Compound, Space group, Case, Functional, Remark, Phonon frequency (below which 50% of the heat is carried) [THz], Phonon mean free path (below which 50% of the heat is carried) [nm]
4H-CSi, "P63mc, No. 186", "point defect Br_C, polytype 4H, site C_h, q = +3, N_def = 1E20 cm^-3, T = 300 K, BTE-RTA, carrier scattering excluded", PBEsol (partly with r2SCAN force constants) + T-matrix and Boltzmann transport, "the same calculation in r2SCAN missed its lab check on dopants that give free carriers; the defect's scattering is probably a little low; from a small supercell, whose images affect the defect strongly", 2.4, 1500